Calculated properties

CuTePSe (R3m) by PET-MAD-S 1.6 (machine-learned potential) => lowest ω_opt(Γ) (< 0 if imaginary) -99.07 cm-1
C₃H₉In (P4₂/n), at 1.5 GPa by HSE06+D3(BJ) => lowest ω_opt(Γ) (< 0 if imaginary) -119.9 cm-1
BaSrTiS4 (I4mm) by SevenNet-l3i5 (machine-learned potential) => lowest ω_opt(Γ) (< 0 if imaginary) 48.06 cm-1
Al₃InBAs₅ (R3m) by DFT (PBEsol) => lowest ω_opt(Γ) (< 0 if imaginary) 36.93 cm-1